First-principles data

Crystal & Symmetry & System & Theory & Remark & Average outward displacement of the defect's nearest neighbors [Å] & max. displacement of host atoms [Å] \\
\hline
TiV3C2Ge2 & P3m1 & neutral V vacancy (site 3 of 3), 32-atom cell & DFT-r2SCAN & - & 0.064 & 0.102 \\
MgHf₄S₈ (magnesium hafnium sulfide) & C2/m, #12 & neutral Hf-site vacancy (site 2 of 2), calculated in a cell of 26 atoms & DFT-r2SCAN & - & 0.063 & 0.285 \\
Mg2Pd3As2 & C2/m & neutral As vacancy, 28-atom cell & DFT-r2SCAN & - & -0.075 & 0.402 \\
Mg7Zn & P3m1 & neutral Mg vacancy (site 3 of 3), 72-atom cell & DFT-r2SCAN & - & -0.038 & 0.047 \\
Ba3Au2In7 & C2/m & neutral Ba vacancy (20-fold site), 36-atom cell & DFT-PBEsol & - & -0.026 & 0.116 \\
RbNa2Au3Bi2 & R-3m & neutral Rb vacancy, 32-atom cell & DFT-r2SCAN & - & -0.038 & 0.152 \\
W-Mo compound W₈Mo & I4/mmm, #139 & neutral W-site vacancy (next to 2 Mo and 6 W), calculated in a cell of 27 atoms & DFT-r2SCAN & - & -0.004 & 0.018 \\
NaSrTa2O6 & Cmmm & neutral Ta vacancy, 30-atom cell & DFT-r2SCAN & - & 0.171 & 0.770 \\
Nb-Ru-Au compound NbRuAu & Cmcm, #63 & neutral Au-site vacancy, calculated in a cell of 36 atoms & DFT-r2SCAN & - & -0.063 & 0.181 \\
CrRuFeGe (chromium ruthenium iron germanide) & R3m, #160 & neutral antisite Fe on the Cr sublattice, calculated in a cell of 32 atoms & DFT-PBEsol & - & 0.003 & 0.016 \\
Mo₄As₃P & Pm, #6 & neutral P-site vacancy, calculated in a cell of 32 atoms & DFT-r2SCAN & - & -0.036 & 0.191 \\
HfZrCN & P3m1 & neutral Zr-on-Hf antisite (site 1 of 3), 36-atom cell & DFT-r2SCAN & - & 0.022 & 0.026 \\
In₅AlP₅As & Pm, #6 & neutral antisite Al on the In sublattice (site 5 of 5), calculated in a cell of 24 atoms & DFT-r2SCAN & - & -0.130 & 0.149 \\
Hf4Cr2CN5 & P-3m1 & neutral N vacancy (next to 6 Cr), 48-atom cell & DFT-PBEsol & - & 0.068 & 0.073 \\
SnPtSe₄ (tin platinum selenide) & P-3m1, #164 & neutral Pt-site vacancy, calculated in a cell of 48 atoms & r²SCAN+D3(BJ) & - & -0.113 & 0.786 \\
Pd-In-Sn compound Pd₁₂In₃Sn & P4/mmm, #123 & neutral In-site vacancy (site 1 of 2), calculated in a cell of 32 atoms & DFT-r2SCAN & - & -0.041 & 0.081 \\
HfZrTi₂As₂ (hafnium zirconium titanium arsenide) & I4mm, #107 & neutral antisite Ti on the Zr sublattice, calculated in a cell of 30 atoms & DFT-r2SCAN & - & -0.048 & 0.049 \\
Ti2Pd3Te8Se2 & P3m1 & neutral Te-on-Pd antisite (site 3 of 3), 45-atom cell & r²SCAN+D3(BJ) & - & 0.248 & 0.271 \\
La₂MnRh₄Ge₃ (lanthanum manganese rhodium germanide) & P-4m2, #115 & neutral antisite Mn on the La sublattice, calculated in a cell of 30 atoms & DFT-r2SCAN & not the ground state & -0.048 & 0.163 \\
Y₂IrRh₃Ge₄ (yttrium iridium rhodium germanide) & P-4m2, #115 & neutral Y-site vacancy, calculated in a cell of 30 atoms & DFT-r2SCAN & - & 0.004 & 0.068 \\
VCr5 & Cmmm & neutral Cr vacancy (next to 8 Cr), 24-atom cell & DFT-r2SCAN & - & -0.024 & 0.033 \\
table salt & - & neutral Na-site vacancy, calculated in a cell of 32 atoms & DFT-r2SCAN & - & 0.078 & 0.078 \\
W3MoC2 & P2/m & neutral W vacancy (site 1 of 3), 36-atom cell & DFT-r2SCAN & - & -0.035 & 0.146 \\
Zn₈SeTe₇ & P3m1, #156 & neutral Te-site vacancy (site 1 of 7), calculated in a cell of 48 atoms & DFT-r2SCAN & - & -0.409 & 0.861 \\